Formula; Symmetry; Functional; Enthalpy of formation [eV/atom]
TaFe2Co3Sb3; Imm2; r2SCAN; -0.10
AlWO4F; C2/c; r2SCAN; -2.82
CsTa2O5F; I-4m2; r2SCAN; -3.13
Rh2In3Sb; Fmm2; r2SCAN; -0.40
NaAcN2H2; C2/m; PBE0; -0.66
Mn2FeNiGe2; P21/m; r2SCAN; -0.23
Ac2AgS; Cmcm; r2SCAN+rVV10; -1.26
Zr5Ga3; P63/mcm; r2SCAN; -0.58
PbCdTeO6; P321; r2SCAN; -1.12
Y2MnOs3; P63/mmc; r2SCAN; -0.32
Cs2NaYBr6; R-3m; r2SCAN; -2.10
Mg2CdBe2Te5; C2; r2SCAN+rVV10; -0.67
Mg6NiFeO8; I4/mmm; r2SCAN+U; -2.62
Ca3Cd2As4; C2/m; r2SCAN+rVV10; -0.95
Ba4Y2Cu5FeO14; Cmmm; r2SCAN; -2.15
LiTlBaMg(PO4)2(SO4); P-3; r2SCAN+rVV10; -2.35
Cu(HSO4)2; P21/c; r2SCAN+U+rVV10; -1.29
BaPtO3; Pm-3m; r2SCAN; -1.52
In12SnSi11Se36; P3m1; HSE06+D3; -0.58
Ba7Sr6Hg(O2)14; P-1; r2SCAN; -1.92
W5ReSi12; P2/m; r2SCAN; -0.30
Hf3N4; C2/c; r2SCAN; -1.83
Ba4InC6H4; P-3m1; r2SCAN+rVV10; -0.34
Sr12Ga14O33; I-4; HSE06; -2.40